{"formula": "polar orthorhombic HfO2", "sg": "#29", "case": "yttrium-titanium pair (Y_Hf–Ti_Hf), charge 0, spin 1/2, about C1 symmetry, nucleus: Ti with 7 O at 1.88 to 2.29 Å, part of the defect, 2.15 Å from the atom with the most spin", "xc": "HSE06 hybrid DFT", "remark": "not checked against measurements; a lower, rearranged state exists; the electron may be partly the host's own; the sign means little, as η is near 1", "quadrupole coupling constant eQV_zz/h for titanium-47 [MHz]": 32.5, "η": 0.98}